Calculations on YSc3Ni8 (#156) with r²SCAN yield an Y-site Vzz of -0.33 ×10²¹ V/m² and an asymmetry parameter of the electric field gradient at Y of 0.00.